Simulation summary

MS-B86bl run on Ta3Ga2N [P4132], P substituting for N, 25% P (remark: doubtful: the average over energy may be far from the value at the Fermi level itself, and can even change the other way) finished: near-Fermi-level density of states (DOS, window half-width ≈ 0.4 eV) = 0.423 states/eV per atom
r2SCAN run on monoclinic intermetallic Ti5In2 [C2/m, No. 12], Ga on the In site, substituted fraction x = 1/8 finished: near-Fermi-level density of states (DOS, window half-width ≈ 0.4 eV) = 1.011 states/eV per atom
HISS run on tetragonal magnesium zirconium nitride (MgZr3N4) [I4/mmm, No. 139] finished: near-Fermi-level density of states (DOS, window half-width ≈ 0.4 eV) = 0.174 states/eV per atom
r2SCAN run on ZrGaSe [P4/nmm], neutral Ga interstitial, 24-atom cell finished: near-Fermi-level density of states (DOS, window half-width ≈ 0.4 eV) = 0.239 states/eV per atom